{"formula": "BaSr2GaO4F", "sg": "I4/mcm", "case": "P substituting for O, 1 in 16", "xc": "DFT-r2SCAN", "total spin magnetic moment of the cell [Bohr magnetons]": 1, "maximum local spin moment [Bohr magnetons]": 0.369}
{"formula": "(11-20) TiNiAl₂ surface", "sg": "P3m1", "case": "5.6 Å film", "xc": "HISS", "calculated VBM–CBM gap [eV]": 0.00}